Simulation summary

We ran HSE06-D3(BJ)//r2SCAN+rVV10 with a ωB97M-V cluster correction on the etch step (*O)Si(OH)3 + H2O(g) → *OH + Si(OH)4(g) (H2O breaking the last Si-O back bond, with a neighbouring group of the surface as the proton's relay; once the site has reacted with 2 H2O) on OH-functionalized amorphous SiO2 at 4.1 OH/nm² (at the Si that starts bonded to O at 1.61, O at 1.61, O at 1.63 and O at 1.65 Å, whose 1.63 Å bond breaks, 1.45 nm² cell) (remark: not checked against measurements; one patch of a glass that a learned potential made; one site of one small amorphous model; the surface is metastable, as it has a lower form) and found that its adsorption energy ΔE_ads of the unreacted species (more negative = more strongly bound) is -0.68 eV, its energy of the separated products relative to the separated reactants is 0.86 eV, its energy change on forming the adsorbed products from the separated reactants is -0.23 eV and its desorption energy of the gas-phase product is 1.09 eV.
We ran HSE06-D3(BJ)//r2SCAN+rVV10 with a ωB97M-V cluster correction on the etch step (*Si)3Si(CH3) + H2O(g) → (*Si)2Si(CH3)(OH) + *SiH (H2O breaking the Si-Si back bond) on CH3-terminated Si(111) (one CH3 per top-layer Si) (1.15 nm² cell) (remark: not checked against measurements) and found that its adsorption energy ΔE_ads of the unreacted species (more negative = more strongly bound) is -0.10 eV and its reaction energy from separated reactants to product is 0.70 eV.
We ran RPBE//r2SCAN+rVV10 on the etch step (*Si)2GeF2 + HF(g) → (*Si)GeF3 + *SiH (HF breaking the Ge-Si back bond; once the site has reacted with 1 HF) on Si0.5Ge0.5(100)-(2×1), with one H on each dimer atom (at a site where one Ge atom starts bonded to F at 1.74, F at 1.76, Si at 2.39, Si at 2.39 Å, 1.22 nm² cell) (remark: not checked against measurements; one random arrangement of the alloy) and found that its adsorption energy E_ads prior to reaction, with negative values for exothermic adsorption is -0.13 eV and its reaction energy from the separated reactants to the product is 0.10 eV.
When the etch step (*C)3Si(OH) + H2O(g) → (*C)2Si(OH)2 + *CH (H2O breaking the Si-C back bond) on 4H-SiC(0001), with one OH on each top Si atom (0.98 nm² cell) is calculated with HSE06-D3(BJ)//r2SCAN+rVV10 (remark: not checked against measurements; on the hexagonally stacked one of this polytype's two terraces), the adsorption energy ΔE_ads of the unreacted species (more negative = more strongly bound) is -0.44 eV, the reaction energy from separated reactants to product is 1.93 eV and the energy of reaction from isolated reactants to product at the most favorable site sampled is 1.81 eV.
When the ligand transfer Cl* + Zn(C2H5)2 → C2H5* + ZnCl(C2H5), which hands C2H5 to a top Hf atom (originally bonded to 4 O and 3 Cl) on Cl-terminated m-HfO2(-111) (9.2 Cl nm⁻²) (1.31 nm² cell) is calculated with RPBE//r2SCAN+rVV10 (remark: not checked against measurements; includes the strain of a crowded layer), the adsorption energy E_ads prior to reaction, with negative values for exothermic adsorption is 0.35 eV.